First-principles data

When the (110) face of orthorhombic GaMnB [Cmmm, No. 65] (8.3 Å film) is calculated with DFT (PBEsol), the magnetization M is 0.3 Bohr magnetons per atom. We ran DFT (r2SCAN) on the (100) surface of PtNi6Zn2 [C2/m] (11.3 Å film) and found that its magnetization M is 0.4 Bohr magnetons per atom.